Simulation summary

Within rev-vdW-DF2, the band of the bend of OH bonded to Ru (mixed with the torsion of OH bonded to Si; one mode per cell) at the reacting site after the step O-Ru(C5H5)(CO)2* + H2O → O-Ru(OH)(CO)2* + CpH (earlier: RuCpEt(CO)2 binds at O-H and loses Et as C2H6) on hydroxylated (101) face of α-cristobalite SiO₂ with 4.9 OH nm⁻² present as single silanols (cell area 1.6 nm²) (remark: not checked against measurements; the product may have lower forms) is found to have a per-cell infrared absorption intensity for light polarized normal to the surface of 6.3 km/mol.